Be2Cd3SSe4 (Imm2, orthorhombic) by mBEEF => computed energy band gap 2.06 eV
AuGaSe2 (I-42m) by PET-OMAD-S (machine-learned potential) => mean atomic volume 25.6 Å^3/atom
Mn8N, slab model of the (111) surface, thickness of about 8 Å, with substitution of the outermost Mn by Fe by DFT-r2SCAN (remark: doubtful) => work function Φ 5.06 eV
ordered KNaS0.5Se0.5 (P4mm, tetragonal), neutral Se(S), calculated in a cell of 48 atoms by DD-r2SCANH => computed largest energy gap near the Fermi level 4.423 eV, computed energy separation between the highest filled and lowest empty states 4.423 eV
MoTa5W6 (Immm, orthorhombic), (001) surface, d_slab = 20.3 Å by DFT-PBEsol => work function Φ 4.82 eV
SeSn3Te2 (P-3m1, trigonal), (11-20) surface, d_slab = 6.5 Å by DFT-PBEsol => γ_surf 0.50 J/m²
Co2Ni3 (I4/mmm) by SevenNet-l3i5 (machine-learned potential) => heat of formation -0.02 eV/atom
MgZr3N (Pmmm), neutral Zr-on-Mg antisite, 30-atom cell by EV93 => mean density of states in a window of roughly ±0.4 eV centred on EF 0.715 states/eV per atom
ordered RhNiAs0.5P0.5 (P4mm, tetragonal), Pt(Rh) (next to 1 P), 1/8 substitution by TM => mean density of states in a window of roughly ±0.4 eV centred on EF 0.278 states/eV per atom
Si (silicon) (P21/m, monoclinic), (010) surface, 9.6 Å film with H-terminated surfaces by DFT-r2SCAN (remark: doubtful: the cell isn't fully relaxed) => electron affinity 3.19 eV
ordered AgTe0.5S0.5 (Cmc21, orthorhombic), (110) surface, d_slab = 12.2 Å by optB86b-vdW => work function Φ 4.51 eV
AgAu3Hg4S2Se2 (P1, triclinic) by DFT-PBEsol => heat of formation -0.07 eV/atom